Calculated properties

Calculations on oxygen-vacancy–fluorine complex near the amorphous SiO2/amorphous InGaZnO4 interface (model no. 2) (depth in a-SiO2 = 1.8 Å, relative to interface 2) with HSE06 (remark: one site in one model; not checked against measurements) yield a binding energy with respect to atomic F (positive = exothermic binding), q = +1 → +1 of 6.79 eV, an E_bind of F (isolated-atom reference, positive = stable against loss of the atom), E_F at the amorphous InGaZnO4 VBM of 3.40 eV, a binding energy of F relative to a free F atom (positive if bound), Fermi level at midgap of amorphous InGaZnO4 of 4.71 eV and a F binding energy with E_F at the conduction band edge of a-InGaZnO4 (free-atom reference, positive = bound) of 6.03 eV.

With HSE06, we obtain for V_O–F complex near the a-Al2O3/a-InGaZnO4 interface (depth in a-InGaZnO4 = 6.6 Å, relative to interface 2) (remark: one site in one model; a lower structure may be missing; not checked against measurements) an E_bind of F (isolated-atom reference, positive = stable against loss of the atom), E_F at the amorphous InGaZnO4 VBM of 2.33 eV and a binding energy of F relative to a free F atom (positive if bound), Fermi level at midgap of amorphous InGaZnO4 of 3.64 eV.